evGW@r²SCAN predicts that a neutral Ti vacancy in Cs2TiBr5I (I4mm) (36-atom cell) has a calculated widest band gap in the vicinity of the Fermi level of 4.159 eV and a calculated E_LUMO − E_HOMO of 4.159 eV.

HSE06 gives In-site Be (Be_In) in thortveitite-type In2Ge2O7 (C2/m, #12) (1 in 6) (remark: doubtful: it includes the strain energy of another functional's geometry) a substitution energy E_sub of 2.0 eV.

r2SCAN predicts that Cu-site Mg (Mg_Cu) in stannite Cu2HgSnS4 (1 in 8) has a cell parameter a of 5.645 Å, a unit-cell parameter c of 10.98 Å, an average distance from the impurity site to the 4 nearest atoms of 2.451 Å and a ΔV_atom/V_atom of 2.558 %.

r²SCAN+rVV10 predicts that Mg5 Pd6 Sn1 (P2/m, #10) has a formation energy per atom of -0.7 eV per atom.